[PBEsol on HSE06 geometries] diamond cubic silicon (Fd-3m), Al_Si-In_Si associate, charge -1, spin 1/2, about C3v symmetry, nucleus: Si with 3 Si at 2.33 to 2.34 Å and 1 In at 2.52 Å, 4.17 Å from the atom with the most spin, mean of 3 alike: N↑ − N↓ in the atom's Voronoi cell = 0.033 electrons
[DD-PBE0 on HSE06 geometries] HfZrO4 (HZO) (Pc), Cu_Hf defect, polar orthorhombic phase, Hf and Zr in alternate (001) planes, charge +2, spin 3/2, about C1 symmetry, nucleus: Zr with 7 O at 2.02 to 2.27 Å, 4.8 Å from the atom with the most spin (remark: a lower, rearranged state exists): N↑ − N↓ in the atom's Voronoi cell = -0.016 electrons
[r²SCAN on HSE06 geometries] sinoite (disilicon dinitride oxide), Al_Si-H_i associate, charge +1, spin 1/2, about C1 symmetry, nucleus: Si with 1 O at 1.61 Å and 3 N at 1.70 to 1.77 Å, 1.77 Å from the atom with the most spin: N↑ − N↓ in the atom's Voronoi cell = -0.006 electrons
[hybrid DFT (HSE06)] monoclinic hafnium oxide (P2_1/c), Cu_i defect, charge +2, spin 1/2, about Ci symmetry, nucleus: Hf with 7 O at 2.02 to 2.29 Å, 3.29 Å from the atom with the most spin, mean of 2 alike: N↑ − N↓ in the atom's Voronoi cell = 0.001 electrons
[hybrid DFT (HSE06)] 4H-silicon carbide (P6_3mc), V_C defect, 4H polytype, charge -1, spin 1/2, on the quasi-cubic site of C, about Cs symmetry, nucleus: Si with 3 C at 1.88 to 1.93 Å, with the most spin, mean of 2 alike: N↑ − N↓ in the atom's Voronoi cell = 0.232 electrons, atomic s spin population ρs (PAW sphere) = 0.033 electrons, Np↑ − Np↓ in the atom's PAW sphere = 0.083 electrons, d-orbital spin population in the atom's PAW sphere = 0.004 electrons
[PBEsol on HSE06 geometries] β-silicon nitride, Mg_Si defect, charge -1, spin 1/2, about Cs symmetry, nucleus: Si with 4 N at 1.64 to 1.77 Å, 3.52 Å from the atom with the most spin, mean of 2 alike: N↑ − N↓ in the atom's Voronoi cell = 0.001 electrons
[hybrid DFT (HSE06)] α-quartz silica, Sn_Si-O_i associate, charge +2, spin 1, about C1 symmetry, nucleus: Si with 4 O at 1.56 to 1.92 Å, 2.77 Å from the atom with the most spin: N↑ − N↓ in the atom's Voronoi cell = 0.020 electrons, atomic s spin population ρs (PAW sphere) = 0.002 electrons, Np↑ − Np↓ in the atom's PAW sphere = 0.008 electrons, d-orbital spin population in the atom's PAW sphere = 0.007 electrons
[r²SCAN on HSE06 geometries] zinc-blende SiGe, V_Si-H_i associate, an ordered alloy, charge -1, spin 1, about C3v symmetry, nucleus: Si with 4 Ge at 2.40 Å, 2.4 Å from the atom with the most spin, mean of 3 alike: N↑ − N↓ in the atom's Voronoi cell = 0.024 electrons
[DD-PBE0 on HSE06 geometries] zinc-blende gallium arsenide, O_As-V_Ga associate, charge -1, spin 1/2, about Cs symmetry, nucleus: Ga with 4 As at 2.44 to 2.47 Å, 2.44 Å from the atom with the most spin, mean of 2 alike: N↑ − N↓ in the atom's Voronoi cell = 0.008 electrons
[DD-PBE0 on HSE06 geometries] zinc-blende GaP (F-43m), vacancy of P, charge -2, spin 1/2, about C2 symmetry, nucleus: P with 4 Ga at 2.35 to 2.56 Å, 2.56 Å from the atom with the most spin, mean of 2 alike (remark: this charge is never the stable one): N↑ − N↓ in the atom's Voronoi cell = 0.054 electrons
[PBEsol on HSE06 geometries] wurtzite aluminum nitride, P_N defect, charge +1, spin 1/2, about C3v symmetry, nucleus: Al with 4 N at 1.86 to 1.92 Å, 4.79 Å from the atom with the most spin, mean of 3 alike: N↑ − N↓ in the atom's Voronoi cell = 0.006 electrons
[hybrid DFT (HSE06)] cubic diamond (carbon), Cu_C defect, charge -1, spin 1, about C2v symmetry, nucleus: Cu with 8 C at 1.76 to 2.49 Å, part of the defect and with the most spin: N↑ − N↓ in the atom's Voronoi cell = 0.604 electrons, atomic s spin population ρs (PAW sphere) = -0.003 electrons, Np↑ − Np↓ in the atom's PAW sphere = 0.135 electrons, d-orbital spin population in the atom's PAW sphere = 0.414 electrons